DFT results

## amorphous HfO2 with 6.7 OH/nm², isopropoxodimethylaluminium adsorbed, in-plane cell area 1.19 nm²
transition-state theory on optB88-vdW//r²SCAN+rVV10 results
remark: not checked against measurements; includes a rearrangement of the surface; one patch of a glass that a learned potential made
Arrhenius activation energy of molecular desorption (250 °C): 2.54 eV
log10 of the rate constant of molecular desorption in s⁻¹ (150 °C): -9.5
log10 of the rate constant of molecular desorption in s⁻¹ (250 °C): -3.6
log10 of the rate constant of molecular desorption in s⁻¹ (350 °C): 0.3
log10 of the rate constant of molecular desorption in s⁻¹ (450 °C): 3.1

## a-InGaZnO4 with interstitial O, peroxo site (q = 0 geometry), O(1)–In 2.16/2.40 Å, O(2)–Ga 1.86 Å, O(2)–In 2.24 Å
r2SCAN results
remark: a learned potential made the glass; not checked against measurements, and a related check on crystals missed; a single hole may be bound too weakly; one site in one model
transition level below conduction band (-1/-2): 0.88 eV
transition level above valence band (-1/-2): 0.38 eV

## CoSi2 (Fm-3m, No. 225), P randomly substituted for Si, c = 5.8/100 per lattice site, or 9% relative to Si sites only
r²SCAN on PBEsol geometries results
density of states at the Fermi level: 0.27 states/(eV atom)

## bare TiN(100), tricarbonyl(trimethylenemethane)ruthenium adsorbed on a full inhibitor layer of 1-hexyne (bound by BuCCH → C6H9* + ½ H2; 5.6 per nm²), 1.78 nm² cell, gas at 10 Pa
transition-state theory on optB88-vdW//r²SCAN+rVV10 results
remark: not checked against measurements; its electronic state is in doubt; with estimated vibrations
log10 of the equilibrium fractional coverage by the intact molecule, ignoring reactions (250 °C): -9.5

## (110) face of bare tantalum, ordered monolayer of the thiol C6H6S (R-SH → RS* + ½ H2, R = phenyl), coverage 3.72 molecules nm⁻², 2 per surface cell
optB88-vdW on rev-vdW-DF2 geometries results
remark: not checked against measurements; a packing with broken molecules is lower, so the layer may not last
reaction energy per molecule (from the uncoated surface and the gas, negative if favourable): -3.13 eV

## amorphous In-Ga-Zn oxide (In:Ga:Zn = 4:2:3), O atom (bonded to 2 In and 2 Zn; 3.26 Å from the defect) at an O vacancy holding one H (charge +1; as H on metal; the missing O was bonded to 2 In and 2 Zn; nearest metals In at 2.0 Å, Zn at 2.2 Å, In at 2.3 Å, Zn at 2.6 Å and In at 3.4 Å)
r2SCAN results
remark: not checked against measurements; a learned potential made the glass; without the cell's charged background, about 0.2 eV higher per unit of positive charge; with the core hole its sign may differ
initial-state O 1s binding-energy shift (relative to its element's mean in the defect-free film): 0.07 eV
initial-state O 1s binding-energy shift (relative to the same atom without the defect): 0.13 eV

## the first transition state in the aqueous cleavage of the Ge-Sn bond of Ge(OH)3-SnH3 (a cluster model of GeSn) by HF2⁻, 3 further explicit waters, etchant at 1 mol/L, associative path; at this point: Ge-F forms
ωB97M-V/SMD//B3LYP-D4 results
Ge-Sn Wiberg bond order (bond to the leaving group): 0.87
intrinsic atomic orbital charge on the central Ge: 1.26 e
intrinsic atomic orbital charge on the leaving Sn: 0.56 e
Ge-F Wiberg bond order (forming bond): 0.14

## benzene adsorbed on Si(100)-(2×1), with one OH and one H on each dimer, and every OH on the same side of the row, adsorbed without dissociation, 0.85/nm²
r²SCAN+rVV10 results
deformation energy of the surface: 0.05 eV
deformation energy of the adsorbate: 0.00 eV
interaction energy of the deformed adsorbate and surface: -0.46 eV
nonlocal dispersion term of the adsorption energy: -0.21 eV